DFT results

Pt2AgCu3 (space group Amm2, orthorhombic) by PBEsol -> average volume per atom 13.6 Å3/atom
SnPtTe4 (space group Imma, orthorhombic) by PBEsol -> average volume per atom 30.3 Å3/atom
MgCdZnO3 (space group P3m1, trigonal) by PBE -> incompressibility 108 GPa
Fe6PtNi (space group Fm-3m, cubic), Pd_Ni center, 1 in 4 by MACE-MPA-0 (machine-learned potential) -> substitutional energy -0.15 eV